First-principles data

1. Ir4Pt5 (space group I4/mmm), at the lattice parameters of Co4Pt5: SOGGA11 N(E) within ~0.2 eV of EF 1.163 states/eV per atom